Computed values

compound; symmetry; system; functional; remark; ω_max(Γ) [1/cm]
Ti3CN2; P-3m1, trigonal; +1.5% biaxial strain in the (0001) plane; CHGNet 0.3.0 (machine-learned potential); without LO-TO splitting; 570
Ca2LiGe; F-43m, cubic; -; GGA-PBE; without LO-TO splitting; 264
ZrSSe; P-6m2; -; PBE+D3(BJ); without LO-TO splitting; 355
InAlP2; P-4m2, tetragonal; -1% biaxial strain in the (001) plane; GGA-PBE; without LO-TO splitting; 405
BaLi2; P6/mmm; -; PBE+D3; without LO-TO splitting; 266
ZrTi3O8; P-4m2; -; GGA-PBE; without LO-TO splitting; 662
Si5GeSb8; Pm, monoclinic; -; PET-OMAD-S (machine-learned potential); without LO-TO splitting; 338
AuInS2; -; two-dimensional crystal; PET-OMAD-S (machine-learned potential); without LO-TO splitting; 296
SiGeC2; P-6m2, hexagonal; -2.25% biaxial strain in the (10-10) plane; LDA; without LO-TO splitting; 992
LaBiAl2O6; P-3m1, trigonal; -; SevenNet-0 (machine-learned potential); without LO-TO splitting; 824
VMn; Pm-3m, cubic; -; PET-OMat-S (machine-learned potential); without LO-TO splitting; 246
NaCl-type ScS; -; -; PET-MAD-S 1.6 (machine-learned potential); without LO-TO splitting; 324
Heusler TiFe2Sn; Fm-3m; -2.4% biaxial strain in the (001) plane, other dimensions held; GGA-PBEsol; without LO-TO splitting; 301
Sr3Hg; Fm-3m, cubic; -; GGA-PBE; without LO-TO splitting; 110
TiCO4; Cmmm, orthorhombic; -; GGA-PBEsol; without LO-TO splitting; 875
GaInSb2; Cm, monoclinic; -; PET-MAD-S 1.6 (machine-learned potential); without LO-TO splitting; 146